| Formula | Space group | Theory | Result |
|---|---|---|---|
| In$_4$CsBr$_5$ | I4/mmm, No. 139 | r²SCAN+rVV10 | valence-band hole effective mass within the ab plane 0.42 m₀; hole effective mass along the c axis 34 m₀ |
| IrLa$_4$Se$_2$S | P2/m, No. 10 | r²SCAN+rVV10 | principal component of the electric field gradient at the sulfur site 0.94 ×10²¹ V/m²; (V$_{xx}$ − V$_{yy}$)/V$_{zz}$ at the S site 0.34; magnitude of the S quadrupole coupling constant 1.58 MHz; highest ν$_{NQR}$(S) 0.803 MHz |